DFT results

According to r2SCAN+rVV10, perovskite CaTiO3 with 2 Ta for Ti and 1 Ca vacancy in 8 formula units (lowest arrangement found, stress-free, space group P1, pseudocubic axes a ≤ b ≤ c) (remark: not checked against measurements; the perovskite cell's tilts and polarity may come from its cation order) has an average bond angle at the anions bridging octahedra of 154.1 degrees and a maximum lattice angle deviation from 90° of 1.1 degrees.

According to r2SCAN+rVV10, perovskite (CaTiO3)_8 containing 1 Ca-site Na and 1 Ti-site Nb (one quasi-random cell, stress-free, space group P1, pseudocubic axes a ≤ b ≤ c) (remark: not checked against measurements; the perovskite cell's tilts and polarity may come from its cation order) has an average bond angle at the anions bridging octahedra of 154.0 degrees and a maximum lattice angle deviation from 90° of 1.0 degrees.